First-principles data

Calculations on the etch step (*O)3Si(OH) + HF(g) → (*O)3SiF + H2O(g) (HF replacing OH, with a neighbouring group of the surface as the proton's relay) on amorphous SiO2 surface bearing 4.1 OH per square nanometre (starting geometry around one Si atom: Si-O bonds of 1.60, 1.63, 1.64 and 1.64 Å, in a cell of 1.45 nm²) with rev-vdW-DF2//r2SCAN+rVV10 (remark: not checked against measurements; one patch of a glass that a learned potential made; one site of one small amorphous model; the surface is metastable, as it has a lower form) yield a reactant adsorption energy before reaction (negative means binding) of -0.53 eV, a reaction energy from the separated reactants to the separated products of -0.30 eV, an energy of reaction from the isolated reactants to the adsorbed products, without desorption of -0.43 eV and a desorption energy of the volatile product of 0.12 eV.
Calculations on an S vacancy near the interface of amorphous HfO2 on one-layer MoS2 (1.5 Å into the monolayer MoS2 from interface 1, total charge +1, reaction: H in the S vacancy → the vacancy + H on a nearby anion) with r2SCAN+rVV10 + harmonic transition-state theory (remark: one path at one site in one model; only H's modes are counted; no tunnelling; not checked against measurements) yield a forward kinetic isotope effect, k_H/k_D, at 125 °C of 1.1 and a forward kinetic isotope effect, k_H/k_D, at 400 °C of 1.2.
Calculations on monoclinic P21/c Hf0.5Zr0.5O2 (film constrained in plane to the (001) net of the polar phase, biaxially strained by -2%, own lowest-energy orientation, alloy modeled by one Hf16Zr16O64 SQS) with r2SCAN+rVV10 (remark: not checked against measurements) yield a theoretical VBM–CBM gap of 4.40 eV.
Calculations on a vacancy on the O sublattice adjacent to a N dopant on an O site (V_{O}–N_{O}) in ZnGaInO4 [P2/m] (cation-ordered structure, lowest-energy configuration for each charge state) with r2SCAN meta-GGA (remark: the pair may not be bound; the supercell may bias an open shell's anisotropy; not checked against measurements) yield a min eig(P_ij), elastic dipole tensor, q = +2, E_F − E_VBM = 0 (positive for expansion) of 2.6 eV, a P_2 (principal elastic dipole components ordered P_1 ≤ P_2 ≤ P_3, positive = expansive), q = +2, E_F = E_VBM of 5.3 eV and an elastic dipole tensor, max. principal value (q = +2, E_F at VBM, > 0 for expansion) of 10.7 eV.
Calculations on an O atom (bonded to 3 Ga; 3.55 Å from the defect) at interstitial H (charge -1; as a hydroxyl; nearest metals Ga at 2.4 Å, In at 2.4 Å, Ga at 2.6 Å, Ga at 2.7 Å and Ga at 3.3 Å) in amorphous In-Ga-Zn-O (In:Ga:Zn = 1:4:1) with r2SCAN meta-GGA (remark: such values missed their lab check; a learned potential made the glass; metals trap two of the electrons, and in HSE06 such forms are almost never as stable as charge +1; includes a lasting rearrangement of the glass) yield a nuclear quadrupole coupling constant C_Q of ¹⁷O of 4.16 MHz and an asymmetry parameter η of the electric field gradient tensor of 0.44.
Calculations on LaScO3 with the ilmenite structure (vanishing stress tensor) with r2SCAN+rVV10 (remark: not checked against measurements; the ilmenite-type cell's phonons weren't tested) yield an energy relative to perovskite of 764.9 meV per formula unit.
With r2SCAN+rVV10, we obtain for iridium-doped penta-PdSe2 monolayer, iridium on the palladium site, free-standing (remark: a lower bound, as the guest's own compounds aren't counted; not checked against measurements) a formation energy of the neutral defect under Se-rich conditions, with μ_Ir referenced to fcc Ir of 0.93 eV and a formation energy of the neutral defect under Pd-rich conditions, with μ_Ir referenced to fcc Ir of 1.44 eV.
Calculations on AlMe2(OiPr) adsorbed on Si0.5Ge0.5(100)-(2×1), with one Cl on each dimer atom (coverage 0.82 per nm², reacted: split into AlC4H10OCl (with Cl from the surface, unbound) and CH3 (on Ge), 1 Al-C bond opened) with ωB97M-V//r2SCAN+rVV10 (remark: not checked against measurements; one random arrangement of the alloy; counts from the monomer, though the vapour can be largely dimers; other products may be lower) yield an adsorption energy of the reacted state relative to the gas-phase molecule (negative if exothermic) of -1.64 eV.
Calculations on solid Al(NMe3)2Cl3 (molecular crystal, space group Pnma, 4 formula units per primitive cell) with r2SCAN+rVV10//rev-vdW-DF2 (remark: the same calculation in rev-vdW-DF2 missed its lab check on differences between like compounds) yield a static-lattice sublimation energy of 102.2 kJ/mol and an enthalpy of sublimation at 298 K, estimated as the static sublimation energy minus 2RT of 97.2 kJ/mol.
Calculations on a neutral C atom interacting with a neutral Si atom in vacuum (lowest electronic state found, unrestricted calculation) with scalar-relativistic r2SCAN (remark: spin-contaminated, so the true ground state's may differ) yield a net number of unpaired spins at a separation of 1.2 Å of 0.00 and a net number of unpaired spins at a separation of 1.3 Å of 0.00.
Calculations on HfO2 (polar orthorhombic Pca2₁) doped with Ba on 3.12% of the cation sublattice and charge-balanced by vacancies on 1.56% of O sites ((111) film with ε_xx = ε_yy = 0% in the film plane, one Hf31BaO63 SQS supercell, homogeneous reversal, former spacer layers carrying the polarization afterwards and former polar layers acting as spacers) with HSE06 on r2SCAN+rVV10 geometries (remark: another path to the same state is lower) yield a theoretical VBM–CBM gap (at the transition state) of 5.68 eV.
With ωB97M-V/SMD//B3LYP-D4, we obtain for F⁻ attack on a GeHF2-SiH3 cluster representing SiGe with Ge–Si bond rupture in aqueous medium (3 extra explicit H2O, [etchant] = 1 M, associative pathway) (remark: this method missed its lab check; no saddle was found, so a constrained structure stands in for it; in ωB97M-V/SMD it lies below a neighboring minimum, so is no barrier from that side) a Gibbs energy of activation Δ‡G for TS1 measured from the isolated reactants (formation of the Ge-F bond, 25 °C) of 33.3 kJ/mol.
With r2SCAN meta-GGA, we obtain for Ta [Im-3m] (in compression along [111], other stresses relaxed) a compressive load per unit instantaneous area at 0.8% axial shortening of 1.54 GPa, a compressive load per unit instantaneous area at 2% axial shortening of 3.86 GPa, a compressive load per unit instantaneous area at 4% axial shortening of 7.30 GPa, a compressive load per unit instantaneous area at 6% axial shortening of 10.1 GPa and a compressive load per unit instantaneous area at 8% axial shortening of 15.4 GPa.
With harmonic transition-state theory on r2SCAN+rVV10//rev-vdW-DF2, we obtain for the bond scission of adsorbed CH2C(CH)N that gives CHC(CH)N* and H* on molybdenum (111) (remark: the same calculation in rev-vdW-DF2 missed its lab check on barriers) a log10 k_f(200 °C) in s⁻¹ of 4.7, a log10 k_f(300 °C) in s⁻¹ of 6.1, a log10 k_f(400 °C) in s⁻¹ of 7.2 and a log10 of the reverse reaction rate per site in s⁻¹ at unit coverages and 300 °C of 2.8.
Calculations on the ligand transfer F* + SiHCl(CH3)2 → Cl* + SiHF(CH3)2, which hands Cl to a top Al atom (originally bonded to 5 F) on glassy AlF3 (1.39 nm² supercell) with transition-state theory on RPBE//r2SCAN+rVV10 (remark: r2SCAN+rVV10 missed its lab check on barriers; a higher saddle may lie on the way; one site of one small amorphous model; the barrier may be largely the molecule's release from another site) yield a log10 of the rate per empty site in s⁻¹ for gas-phase reactant at 1 Torr crossing the barrier at 150 °C of -11.8, a log10 of the rate per empty site in s⁻¹ for gas-phase reactant at 1 Torr crossing the barrier at 250 °C of -9.5, a log10 of the rate per empty site in s⁻¹ for gas-phase reactant at 1 Torr crossing the barrier at 350 °C of -7.9, a log10 k (k in s⁻¹) at 150 °C, starting from the adsorbed state of -1.1, a log10 k (k in s⁻¹) at 250 °C, starting from the adsorbed state of 1.5 and a log10 k (k in s⁻¹) at 350 °C, starting from the adsorbed state of 3.2.
Calculations on anatase-phase TiO2 in which hafnium replaces 3 of the titanium atoms in 8 formula units (single SQS, zero stress, space group P2, ideal anatase axes with a ≤ b) with DFT (PBEsol) (remark: not checked against measurements; the cell is polar, so this may be a frozen ferroelectric's response; includes local shifts around the defects) yield an ionic polarisation (point-charge model, formal valences) of 1.2 μC/cm².